[WC] LiOsCa2O6 (Fm-3m): V/N = 11.1 Å3/atom
[rVV10] Sn3CuO4 (P4mm): V/N = 17.3 Å3/atom
[PBEsol] Ag3Au2InSn2 (Pm), -1.6% uniaxial strain along [001]: V/N = 19.9 Å3/atom
[PET-OMat-S (machine-learned potential)] Pb2Si3C3Sn2 (R3m), at 8 GPa: V/N = 17.0 Å3/atom